Calculated properties

crystal, case, theory, remark, ¹⁷O C_Q [MHz]
amorphous form of InGaZnO4, "O atom (bonded to 2 In, 1 Ga and 1 Zn; 3.21 Å from the defect) at an O vacancy (charge 0; the missing O was bonded to 1 Ga and 3 Zn; nearest metals Zn at 1.7 Å, Zn at 1.8 Å, Ga at 1.8 Å, Zn at 2.6 Å and In at 3.4 Å)", LAK on r2SCAN geometries, such values missed their lab check; a learned potential made the glass, -2.79